DFT results

Hg3ZnSe2Te2 [Amm2]
functional: LDA
cell volume per atom: 29.3 Å3/atom

Pb₂Ge₂STe₃ [R3m]
functional: r²SCAN
lowest zone-center optical phonon frequency (negative if imaginary): 26.91 cm^-1

AlGe₂Sb [I4̄2d], +1.6% biaxial strain in the (001) plane, other dimensions held
functional: HSE
average nearest-neighbor distance: 2.571 Å
shortest Ge nearest-neighbour distance: 2.531 Å
first-shell Ge bond distance (max.): 2.690 Å

LaBiAl₂O₆ [Imm2], +3% uniaxial strain along [100], other dimensions held
functional: RS-DDH+SOC
theoretical direct band gap: 5.014 eV

Al₅PAs₂Sb₂ [Imm2]
functional: GGA-PBEsol
effective mass of electrons: 0.34 mₑ

Sn3Ge2Si3 [P3m1]
functional: HSE
K0: 62 GPa

WSi2 [Fddd]
functional: vdW-DF3-opt1
theoretical VBM–CBM gap: 0.00 eV
expt.: WSi2 (hexagonal, P6222): band gap 0.4 eV (film, from temperature dependence of resistivity, resistivity versus temperature)

SnBi₄O₇ [P3̄m1]
functional: HSE
remark: doubtful: it includes the strain energy of another functional's geometry
heat of formation: -0.75 eV/atom